{"formula": "adsorbed Co monomer on Cu(100) stretched biaxially by 1.5%", "xc": "transition-state theory on r2SCAN+rVV10", "remark": "not checked against measurements; the prefactor is assumed, and may be tenfold off", "rate per path of exchange with a surface atom (25 °C) [s⁻¹]": 0.18, "rate per path of exchange with a surface atom (100 °C) [s⁻¹]": 85, "rate per path of exchange with a surface atom (250 °C) [s⁻¹]": 96000, "rate per path of exchange with a surface atom (400 °C) [s⁻¹]": 4.7e+06}